## monoclinic (P21/c) Hf0.5Zr0.5O2 with Y on 6.25% of the cation sites and W on 3.12% of the cation sites, stress-free, one quasi-random Zr15Hf14Y2WO64 cell
r2SCAN+rVV10 results
one third of the trace of the static dielectric tensor at fixed strain: 19.2
smallest eigenvalue of the static ε_r tensor at zero strain change: 15.4
intermediate principal value of the clamped static dielectric tensor: 20.1
maximum principal static dielectric constant, strain-clamped: 21.9

## ZrO₂ in the tetragonal P42/nmc structure with Gd replacing 12.5% of the cations, charge-balanced by vacancies on 3.12% of the O sites, +2% biaxial strain relative to the polar phase's (001) plane, lowest-energy orientation for this phase, one Zr₂₈Gd₄O₆₂ SQS cell
r2SCAN results
remark: the same calculation in r2SCAN+rVV10 missed its lab check; the tetragonal cell is distorted, and is tetragonal only on average
one third of the trace of the static dielectric tensor at fixed strain: 20.9
strain-clamped static relative permittivity normal to the film, fourfold axis perpendicular to the film normal: 22.5
smallest eigenvalue of the static ε_r tensor at zero strain change: 17.2
intermediate principal value of the clamped static dielectric tensor: 22.5
maximum principal static dielectric constant, strain-clamped: 22.9

## cation-codoped polar orthorhombic HfO₂ containing Y (3.12% of cation sites) and V (3.12% of cation sites), zero stress, one Hf₃₀YVO₆₄ special quasirandom structure (SQS)
LDA results
one third of the trace of the static dielectric tensor at fixed strain: 25.6
static dielectric tensor component ε_11 at fixed strain, with 1 along the long axis a: 23.4
static dielectric constant along b at fixed strain: 27.4
static k value along the polar c axis at fixed strain: 25.9

## tetragonal P42/nmc HfO₂ with Al and W substituting 12.5% and 6.25% of the cations, respectively, zero stress, one Hf₂₆Al₄W₂O₆₄ special quasirandom structure (SQS)
r2SCAN results
remark: the same calculation in r2SCAN+rVV10 missed its lab check; the tetragonal cell is distorted, and is tetragonal only on average
one third of the trace of the static dielectric tensor at fixed strain: 32.6
smallest eigenvalue of the static ε_r tensor at zero strain change: 17.7
intermediate principal value of the clamped static dielectric tensor: 30.2
maximum principal static dielectric constant, strain-clamped: 49.7

## tetragonal (P42/nmc) HfO2 with Mg on 3.12% of the cation sites, compensating vacancies on 1.56% of the O sites and uncompensated vacancies on 1.56% of the O sites, stress-free, one quasi-random Hf31MgO62 cell
r2SCAN+rVV10 results
remark: this method missed its lab check; the tetragonal cell is distorted, and is tetragonal only on average; the cell is held, and may deform if free; linear only in small fields; functionals disagree widely
one third of the trace of the static dielectric tensor at fixed strain: 52.2
smallest eigenvalue of the static ε_r tensor at zero strain change: 18.7
intermediate principal value of the clamped static dielectric tensor: 55.3
maximum principal static dielectric constant, strain-clamped: 82.7

## monoclinic P21/c HfO₂ with 12.5% cation-site Sc doping and 3.12% of O sites vacant for charge compensation, 0% biaxial strain relative to the polar phase's (001) plane, lowest-energy orientation for this phase, one Hf₂₈Sc₄O₆₂ SQS cell
r2SCAN+rVV10 results
remark: not checked against measurements
one third of the trace of the static dielectric tensor at fixed strain: 16.7
static ε^S_33 in the film frame, long axis along the normal and twofold axis in the plane: 14.8
mean electronic dielectric constant: 4.52
smallest eigenvalue of the static ε_r tensor at zero strain change: 14.3
intermediate principal value of the clamped static dielectric tensor: 17.9
maximum principal static dielectric constant, strain-clamped: 17.9

## tetragonal P42/nmc HfO₂ with Si and Ce substituting 3.12% and 3.12% of the cations, respectively, zero stress, one Hf₃₀SiCeO₆₄ special quasirandom structure (SQS)
r2SCAN+rVV10 results
remark: this method missed its lab check; the tetragonal cell is distorted, and is tetragonal only on average
one third of the trace of the static dielectric tensor at fixed strain: 29.5
smallest eigenvalue of the static ε_r tensor at zero strain change: 18.9
intermediate principal value of the clamped static dielectric tensor: 30.9
maximum principal static dielectric constant, strain-clamped: 38.9

## tetragonal (P42/nmc) ZrO2 with Sc on 6.25% of the cation sites and Cl on 3.12% of the anion sites, stress-free, one quasi-random Zr30Sc2O62Cl2 cell
r2SCAN+rVV10 results
remark: this method missed its lab check; the tetragonal cell is distorted, and is tetragonal only on average; linear only in small fields; functionals disagree widely
one third of the trace of the static dielectric tensor at fixed strain: 61.9
smallest eigenvalue of the static ε_r tensor at zero strain change: 19.2
intermediate principal value of the clamped static dielectric tensor: 47.8
maximum principal static dielectric constant, strain-clamped: 118.6

## lanthanum- and hydrogen-doped tetragonal HfO₂ (space group P42/nmc) with La on 6.25% of the cation sites and H on 3.12% of the anion sites, zero stress, one Hf₃₀La₂O₆₂H₂ special quasirandom structure (SQS)
LDA results
remark: the same calculation in r2SCAN+rVV10 missed its lab check; the tetragonal cell is distorted, and is tetragonal only on average
one third of the trace of the static dielectric tensor at fixed strain: 37.8
smallest eigenvalue of the static ε_r tensor at zero strain change: 24.1
intermediate principal value of the clamped static dielectric tensor: 42.0
maximum principal static dielectric constant, strain-clamped: 47.4

## tetragonal P42/nmc HfO₂ with Sc and V substituting 9.38% and 9.38% of the cations, respectively, zero stress, one Hf₂₆Sc₃V₃O₆₄ special quasirandom structure (SQS)
HSE06 results
remark: the same calculation in r2SCAN+rVV10 missed its lab check; the tetragonal cell is distorted, and is tetragonal only on average; the cell is held, and may deform if free; linear only in small fields
one third of the trace of the static dielectric tensor at fixed strain: 38.7
smallest eigenvalue of the static ε_r tensor at zero strain change: 20.8
intermediate principal value of the clamped static dielectric tensor: 42.1
maximum principal static dielectric constant, strain-clamped: 53.2

## tetragonal (P42/nmc) HfO2 with Y on 12.5% of the cation sites, Ge on 6.25% of the cation sites and compensating vacancies on 3.12% of the O sites, stress-free, one quasi-random Hf26Y4Ge2O62 cell
r2SCAN results
remark: the same calculation in r2SCAN+rVV10 missed its lab check; the tetragonal cell is distorted, and is tetragonal only on average
one third of the trace of the static dielectric tensor at fixed strain: 31.7
smallest eigenvalue of the static ε_r tensor at zero strain change: 26.7
intermediate principal value of the clamped static dielectric tensor: 31.6
maximum principal static dielectric constant, strain-clamped: 36.7

## polar orthorhombic (Pca21) Hf0.5Zr0.5O2 with Mg on 3.12% of the cation sites and Ta on 6.25% of the cation sites, stress-free, one quasi-random Zr15Hf14Ta2MgO64 cell
HSE06 results
one third of the trace of the static dielectric tensor at fixed strain: 23.2
static dielectric tensor component ε_11 at fixed strain, with 1 along the long axis a: 20.0
static dielectric constant along b at fixed strain: 25.3
static k value along the polar c axis at fixed strain: 24.4

## polar Pca2₁ phase of Hf₀.₂₅Zr₀.₇₅O₂ with 6.25 cat.% Ca and compensating vacancies on 3.12% of O sites, zero stress, one Zr₂₃Hf₇Ca₂O₆₂ special quasirandom structure (SQS)
PBEsol results
one third of the trace of the static dielectric tensor at fixed strain: 25.3
static dielectric tensor component ε_11 at fixed strain, with 1 along the long axis a: 21.9
static dielectric constant along b at fixed strain: 26.2
static k value along the polar c axis at fixed strain: 27.7

## tetragonal P42/nmc Hf₀.₅Zr₀.₅O₂ with Y and Mo substituting 12.5% and 6.25% of the cations, respectively, zero stress, one Hf₁₃Zr₁₃Y₄Mo₂O₆₄ special quasirandom structure (SQS)
r2SCAN+rVV10 results
remark: this method missed its lab check; the tetragonal cell is distorted, and is tetragonal only on average
one third of the trace of the static dielectric tensor at fixed strain: 33.1
smallest eigenvalue of the static ε_r tensor at zero strain change: 23.3
intermediate principal value of the clamped static dielectric tensor: 35.7
maximum principal static dielectric constant, strain-clamped: 40.3

## tetragonal (P42/nmc) Hf0.5Zr0.5O2 with Ga on 3.12% of the cation sites, Sc on 3.12% of the cation sites and compensating vacancies on 1.56% of the O sites, stress-free, one quasi-random Hf15Zr15GaScO63 cell
r2SCAN+rVV10 results
remark: this method missed its lab check; the tetragonal cell is distorted, and is tetragonal only on average
one third of the trace of the static dielectric tensor at fixed strain: 39.6
smallest eigenvalue of the static ε_r tensor at zero strain change: 19.5
intermediate principal value of the clamped static dielectric tensor: 43.4
maximum principal static dielectric constant, strain-clamped: 55.9

## monoclinic P21/c ZrO₂ with 6.25% cation-site Tm doping and 1.56% of O sites vacant for charge compensation, zero stress, one Zr₃₀Tm₂O₆₃ special quasirandom structure (SQS)
HSE06 results
one third of the trace of the static dielectric tensor at fixed strain: 19.0
smallest eigenvalue of the static ε_r tensor at zero strain change: 16.2
intermediate principal value of the clamped static dielectric tensor: 19.8
maximum principal static dielectric constant, strain-clamped: 21.1

## tetragonal P42/nmc HfO₂ with Y and P substituting 3.12% and 3.12% of the cations, respectively, zero stress, one Hf₃₀YPO₆₄ special quasirandom structure (SQS)
r2SCAN+rVV10 results
remark: this method missed its lab check; the tetragonal cell is distorted, and is tetragonal only on average; the cell is held, and may deform if free
one third of the trace of the static dielectric tensor at fixed strain: 41.1
smallest eigenvalue of the static ε_r tensor at zero strain change: 22.3
intermediate principal value of the clamped static dielectric tensor: 47.9
maximum principal static dielectric constant, strain-clamped: 53.1

## perovskite BaZrO₃:Hf (2 Hf_Zr per 8 f.u.), one quasi-random cell, stress-free, space group Cmcm, pseudocubic axes a ≤ b ≤ c, single domain at 0 K and fixed strain
r2SCAN+rVV10 with PBEsol's Born charges and ε∞ results
remark: this method missed its lab check; its symmetry isn't settled
mean static relative permittivity: 45.5
static relative permittivity along the a axis: 45.4
static dielectric tensor component ε_bb: 45.4
static relative permittivity along the c axis: 45.6

## tetragonal P42/nmc HfO₂ with La and W substituting 6.25% and 3.12% of the cations, respectively, zero stress, one Hf₂₉La₂WO₆₄ special quasirandom structure (SQS)
HSE06 results
remark: the same calculation in r2SCAN+rVV10 missed its lab check; the tetragonal cell is distorted, and is tetragonal only on average
one third of the trace of the static dielectric tensor at fixed strain: 44.3
smallest eigenvalue of the static ε_r tensor at zero strain change: 21.1
intermediate principal value of the clamped static dielectric tensor: 45.3
maximum principal static dielectric constant, strain-clamped: 66.3

## vacancy-compensated, anion-doped Pca2₁ Hf₀.₅Zr₀.₅O₂ with N on 3.12% of anion sites and 1.56% of O sites empty, (001) growth plane, -2% biaxial strain, disorder represented by a single quasi-random Hf₁₆Zr₁₆O₆₁N₂ supercell
PBEsol results
remark: not checked against measurements
one third of the trace of the static dielectric tensor at fixed strain: 22.5
static dielectric constant normal to the film at fixed strain: 24.2
mean electronic dielectric constant: 5.43
static dielectric tensor component ε_11 at fixed strain, with 1 along the long axis a: 19.8
static dielectric constant along b at fixed strain: 23.3
static k value along the polar c axis at fixed strain: 24.2

## rutile TiO2, (101) film clamped to the lattice of SnO2, space group P1, the ideal rutile cell's axes, single domain at 0 K and fixed strain
r2SCAN+rVV10 with PBEsol's Born charges and ε∞ results
remark: this method missed its lab check; functionals disagree on how polar it is; the cell is polar, so this may be a frozen ferroelectric's response; undoped rutile TiO2 comes out much too soft
mean static relative permittivity: 139
static out-of-plane permittivity: 122
static relative permittivity along the a axis: 109
static dielectric tensor component ε_bb: 102
static relative permittivity along the c axis: 206

## Hf₀.₂₅Zr₀.₇₅O₂ with the monoclinic P21/c structure and 3.12% cationic substitution by Ti, zero stress, one Zr₂₄Hf₇TiO₆₄ special quasirandom structure (SQS)
PBEsol results
one third of the trace of the static dielectric tensor at fixed strain: 20.7
smallest eigenvalue of the static ε_r tensor at zero strain change: 16.7
intermediate principal value of the clamped static dielectric tensor: 21.6
maximum principal static dielectric constant, strain-clamped: 23.8